Within GGA-PBEsol, Ca₃MgF₈ in Pm-3m, No. 221 is found to have a max. Γ phonon freq. (computed cell) of 416.1 cm^-1.